Simulation summary

When the gas-phase ligand-exchange reaction NbBr₅ + SiH₂I₂ → NbBr₄I + SiH₂BrI is calculated with ωB97X-D3(BJ), the r_Si–Br (new bond in product 2) is 2.20 Å, the Si-Br Mayer BO (bond formed, product 2) is 1.17 and the charge on the silicon centre in the second product by Hirshfeld partitioning is 0.27 e.